Simulation summary

Formula & Space group & Case & Method & Remark & Result \\
\hline
orthorhombic RbAgH2Br4 & I222 & S incorporated on the Br sublattice (SBr), site fraction 1/16 & GGA-PBEsol & - & total spin moment ms of the cell 1 μB \\
rhombohedral Cs-Cu-Bi compound Cs5CuBi2 & R-3m & neutral Bi vacancy (VBi), calculated in a cell of 32 atoms & GGA-PBEsol & doubtful & total spin moment ms of the cell 0.492 μB; maximum local spin moment 0.019 μB \\
monoclinic magnesium cadmium zinc oxide Mg3CdZn3O7 & Cm & neutral Zn vacancy (VZn) (site 3 of 3), calculated in a cell of 28 atoms & DFT-LDA & - & total spin moment ms of the cell 2 μB; maximum local spin moment 0.431 μB \\
N2S3Cl2 (thiodithiazyl dichloride) & - & As incorporated on the S sublattice (AsS) (site 3 of 3) in a sheet, site fraction 1/15 & DFT-LDA & - & total spin moment ms of the cell 1 μB; maximum local spin moment 0.185 μB \\
trigonal VBr2 (vanadium(II) bromide) & P-3m1 & neutral Br vacancy (Vac_Br), calculated in a cell of 27 atoms & r2SCAN+rVV10 & not the ground state & total spin moment ms of the cell 28 μB; maximum local spin moment 2.826 μB \\
CaYO2Cl & C2/m & S substituting for Cl, 1 in 6 & r²SCAN & - & total spin moment ms of the cell 1 μB; maximum local spin moment 0.695 μB \\
CaPS3 & - & Se substituting for P in a sheet, 1 in 6 & PBEsol+D3(BJ) & - & total spin moment ms of the cell 0.990 μB \\
GeCu2O4 & C2/c & V substituting for Ge, 1 in 4 & r2SCAN+rVV10 & doubtful & total spin moment ms of the cell 0.000 μB; maximum local spin moment 0.633 μB \\
cubic RuSeTe & P213 & neutral Ru on the Te site (RuTe), calculated in a cell of 24 atoms & AM05 & - & total spin moment ms of the cell 2 μB; maximum local spin moment 1.008 μB \\
tetragonal Al7PSb6 & I-4m2 & Zn incorporated on the Al sublattice (ZnAl) (site 1 of 4), site fraction 1/14 & HLE17 & doubtful & total spin moment ms of the cell 0.339 μB; maximum local spin moment 0.045 μB \\
K2PdF3Cl & Amm2 & neutral Cl-on-Pd antisite, 28-atom cell & GGA-PBEsol & - & total spin moment ms of the cell 1 μB; maximum local spin moment 0.172 μB \\
orthorhombic niobium vanadium oxide NbVO5 & Pnma & P incorporated on the O sublattice (P_O) (site 4 of 4), site fraction 1/20 & PBEsol+U & - & total spin moment ms of the cell 1 μB; maximum local spin moment 0.340 μB \\
orthorhombic Co-Ni-Cu-Al compound CoNi2Cu3Al6 & Cmmm & Fe incorporated on the Ni sublattice (FeNi), site fraction 1/4 & r²SCAN & doubtful & total spin moment ms of the cell 3.205 μB; maximum local spin moment 1.578 μB \\
monoclinic Rb2TeSe2 & Cc & neutral Rb vacancy (VRb) (7-fold site), calculated in a cell of 30 atoms & GGA-PBEsol & doubtful & total spin moment ms of the cell 0.009 μB; maximum local spin moment 0.001 μB \\
B8N3P4As & Pmm2 & Zn substituting for B (site 1 of 6), 6.25% Zn & r2SCAN+D4 & doubtful & total spin moment ms of the cell 0.333 μB; maximum local spin moment 0.035 μB \\
cubic LaOH & F-43m & neutral Li interstitial defect (Li_i), calculated in a cell of 24 atoms & DD-RSH-CAM & doubtful & total spin moment ms of the cell 1 μB \\